Calculated properties

β-Si3N4(0001) with OH and NH coverages of 6.0 and 6.0 nm⁻², etch step (*N)SiF3 + HF(g) → *NH + SiF4(g) (HF breaking the last Si-N back bond, with a neighbouring group of the surface as the proton's relay; once the site has reacted with 2 HF), 1.50 nm² slab model by transition-state theory on HSE06-D3(BJ)//r²SCAN+rVV10 (remark: r2SCAN+rVV10 missed its lab check on barriers; a lower path may exist; the surface is metastable, as it has a lower form) -> log10 of the elementary-step rate per free surface site in s⁻¹ from the gas at p = 1 Torr and T = 25 °C -24.5, log10 of the elementary-step rate per free surface site in s⁻¹ from the gas at p = 1 Torr and T = 250 °C -13.1, log10 of the elementary-step rate per free surface site in s⁻¹ from the gas at p = 1 Torr and T = 600 °C -7.0, log10 of the forward rate constant (s⁻¹) at 25 °C, starting from the adsorbed reactant -23.5, log10 of the forward rate constant (s⁻¹) at 250 °C, starting from the adsorbed reactant -8.3, log10 of the forward rate constant (s⁻¹) at 600 °C, starting from the adsorbed reactant -0.2
θ-Al2O3 (space group C2/m), F on O's site next to Mg on Al's site, charge +1, spin 1/2, on the O site with 3 Al at a mean 1.83 Å and the Al site with 6 O at a mean 1.93 Å, about C1 symmetry, nucleus: O with 3 Al at 1.76 to 1.89 Å, 2.95 Å from the atom with the most spin by PBEsol on HSE06 geometries (remark: HSE06, which gave the structure, may spread the hole too far) -> Fermi contact hyperfine coupling a_iso of ¹⁷O -5.07 MHz, ¹⁷O anisotropic HFCC A_aniso (A∥ = A_iso + 2A_aniso) -10.2 MHz, ¹⁷O quadrupolar coupling constant C_Q 1.70 MHz, spin-up minus spin-down electron count in the atom's Voronoi cell 0.064 electrons
monolayer boron phosphide on a polar monolayer of α-In2Se3-type Ga2S3, 2×2 on √3×√3 cells, rotated by 30°, the polar layer strained to fit, the polar layer's dipole towards boron phosphide, which lies on its fourfold side by rev-vdW-DF2 with spin-orbit coupling (remark: not checked against measurements) -> theoretical band gap 0.91 eV
Zn at the coincidence interface of Cu(111) with O-terminated α-quartz SiO2(0001), one solute atom per 0.66 nm², matched at 4:1 surface cells, rotated by 0°, SiO2 strained by 2.8% and 2.8% by DFT-PBEsol (remark: the same calculation in r2SCAN missed its lab check; an idealized interface, with no sites tried inside the SiO2; the conductor would break within itself first; the bare oxygen-rich face may have a lower form) -> Δ(2γ_int) per solute atom in the Rice-Wang model, solute on the Cu fracture surface (negative = embrittling) 0.05 eV
a free-standing (210) film of 8 cation layers cut from antipolar orthorhombic (Pbca) HfO2, indexed on a 10.0 × 5.2 × 5.0 Å cell, with 6 H2O taken up on each face per 73 Å² cell by one-shot HSE06 on r²SCAN+rVV10 orbitals and geometries (remark: not checked against measurements) -> E_rel w.r.t. monoclinic P21/c bulk and H2O(g) at 0 K -8.1 meV per cation, bulk energy of the parent phase with respect to monoclinic P21/c bulk 56.9 meV per cation
molybdenum monocarbide (space group P-6m2), substitutional yttrium on the molybdenum site by DFT (r2SCAN) (remark: not checked against measurements) -> Y impurity formation energy, referenced to bulk Y and bulk Mo 3.40 eV
AlInP2 (space group P-4m2), substitutional gallium on the indium site by hybrid DFT (HSE06) -> only stable charge state 0.00 e
CH3OH(ads) → CH3O(ads) + H(ads) on chd-precovered (1.2 nm⁻²) Ru(10-15), 1.69 nm² cell, chd: 1,3-cyclohexadiene by harmonic transition-state theory on rev-vdW-DF2 (remark: this method missed its lab check on clean surfaces' barriers) -> log₁₀ of the forward rate constant k_f (s⁻¹) at 200 °C 9.0, log₁₀ of the forward rate constant k_f (s⁻¹) at 300 °C 9.7, log₁₀ of the forward rate constant k_f (s⁻¹) at 400 °C 10.2, base-10 logarithm of the per-site reverse rate constant in s⁻¹ at 300 °C and unit coverages 1.1
bare Cu(100) surface, C atom (bonded to 2 H, C and S) of intact adsorbed EtSH, coverage 0.99 × 10¹⁴ cm⁻² by r²SCAN on r²SCAN+rVV10 geometries -> ground-state partial charge on C from Bader analysis -0.06 e, net Bader charge of the core-ionized carbon atom, core-hole charge included -1.05 e, core-hole-induced increase in the adsorbate's Bader electron count (overestimates CT) 0.68
gas-phase reaction of the precursor Ru(cod)(CO)2 with the co-reactant CH3OH, giving RuH(CH3O)(cod)(CO)2 by oxidative addition, cod: 1,5-cyclooctadiene by transition-state theory with Eckart tunneling on PW6B95-D3(BJ)//ωB97X-D3(BJ) (remark: the same calculation in ωB97M-V missed its lab check on rates; may be far slower at low pressure) -> log10 k at 100 °C (high-pressure limit, k in cm³ molecule⁻¹ s⁻¹) -26.2, log10 k at 200 °C (high-pressure limit, k in cm³ molecule⁻¹ s⁻¹) -24.0, log10 k at 300 °C (high-pressure limit, k in cm³ molecule⁻¹ s⁻¹) -22.5, log10 k at 400 °C (high-pressure limit, k in cm³ molecule⁻¹ s⁻¹) -21.4
HF/H3O⁺-driven Si-O bond-breaking step of SiF2-O within the strained SiO2 model ring SiF2O(SiH2O), in water, with 3 extra water molecules treated explicitly, 1 mol L⁻¹ preassembled etchant, via an associative pathway by r²SCAN-D4/SMD//B3LYP-D4 (remark: this method missed its lab check; rough, as its top isn't a saddle) -> Gibbs energy of activation at 25 °C taken as the largest increase from the reactants or any preceding minimum 32.2 kJ mol⁻¹, log10 of the Eyring rate constant per bond (s⁻¹) at 25 °C and 1 M preassociated etchant 7.1
polar orthorhombic (Pca21) Hf0.5Zr0.5O2 with Y on 3.12% of the cation sites and F on 1.56% of the anion sites, 0 GPa, Zr16Hf15YO63F quasirandom supercell, single configuration by r²SCAN+rVV10 -> ECN(Y) 6.9, mean bond length around Y 2.246 Å, ECN(Hf) 6.8, mean bond length around Hf 2.134 Å, ECN(Zr) 6.7, mean bond length around Zr 2.146 Å